Within transition-state theory on PBEsol with r²SCAN+rVV10's prefactor, Ru/Cu(110) (single adatom, 3% biaxial compression) (remark: not checked against measurements; the adatom is metastable, as it's lower once it enters or rearranges the surface) is found to have a rate per path of hopping in the second easiest direction (25 °C) of 2.7e-26 s⁻¹, a rate per path of hopping in the second easiest direction (100 °C) of 1.3e-18 s⁻¹, a rate per path of hopping in the second easiest direction (250 °C) of 7.9e-10 s⁻¹ and a rate per path of hopping in the second easiest direction (400 °C) of 5.7e-05 s⁻¹.
Within transition-state theory on RPBE with PBEsol's prefactor, a single Cu adatom on W(211) (remark: the same calculation in r2SCAN+rVV10 missed its lab check on barriers) is found to have a rate per path of hopping in the second easiest direction (25 °C) of 10 s⁻¹, a rate per path of hopping in the second easiest direction (100 °C) of 2000 s⁻¹, a rate per path of hopping in the second easiest direction (250 °C) of 810000 s⁻¹ and a rate per path of hopping in the second easiest direction (400 °C) of 2.3e+07 s⁻¹.
Within transition-state theory on HSE06//r²SCAN+rVV10 with r²SCAN+rVV10's prefactor, a single Co adatom on clean AlN(10-10) (remark: the same calculation in r2SCAN+rVV10 missed its lab check on barriers; functionals disagree on its spin) is found to have a rate per path of hopping in the second easiest direction (25 °C) of 2.3e-10 s⁻¹, a rate per path of hopping in the second easiest direction (100 °C) of 7.2e-06 s⁻¹, a rate per path of hopping in the second easiest direction (250 °C) of 0.95 s⁻¹ and a rate per path of hopping in the second easiest direction (400 °C) of 660 s⁻¹.
Within transition-state theory on PBEsol with r²SCAN+rVV10's prefactor, a single Co adatom on bare GaAs(110) (remark: the same calculation in r2SCAN+rVV10 missed its lab check on barriers; it lies within the top layers, so is no ordinary adatom; assumes that the spin changes freely along the path) is found to have a rate per path of hopping in the second easiest direction (25 °C) of 2.5e-22 s⁻¹, a rate per path of hopping in the second easiest direction (100 °C) of 1.9e-15 s⁻¹, a rate per path of hopping in the second easiest direction (250 °C) of 1.3e-07 s⁻¹ and a rate per path of hopping in the second easiest direction (400 °C) of 0.0029 s⁻¹.
a single Si adatom on clean GaN(10-10) was studied in transition-state theory on r²SCAN+rVV10 (remark: this method missed its lab check on barriers; the adatom is metastable, as it's lower once it enters or rearranges the surface; the program warned about an electronic state), where its rate per path of hopping in the second easiest direction (25 °C) equals 2.9e-23 s⁻¹, its rate per path of hopping in the second easiest direction (100 °C) equals 3.2e-16 s⁻¹, its rate per path of hopping in the second easiest direction (250 °C) equals 3.4e-08 s⁻¹ and its rate per path of hopping in the second easiest direction (400 °C) equals 0.00097 s⁻¹.
a single In adatom on bare InP(110) was studied in transition-state theory on rev-vdW-DF2 with r²SCAN+rVV10's prefactor (remark: the same calculation in r2SCAN+rVV10 missed its lab check on barriers), where its rate per path of hopping in the second easiest direction (25 °C) equals 5800 s⁻¹, its rate per path of hopping in the second easiest direction (100 °C) equals 290000 s⁻¹, its rate per path of hopping in the second easiest direction (250 °C) equals 2.4e+07 s⁻¹ and its rate per path of hopping in the second easiest direction (400 °C) equals 2.9e+08 s⁻¹.